DFT results

orthorhombic SiN in Pnnm / DFT-PBEsol (remark: without LO-TO splitting) / highest optical phonon frequency at Γ 984 1/cm
tetragonal BaMn2Sn2 in I4/mmm, [100]–[001] shear strain: +1.5% / DFT-r2SCAN (remark: without LO-TO splitting) / highest optical phonon frequency at Γ 189 1/cm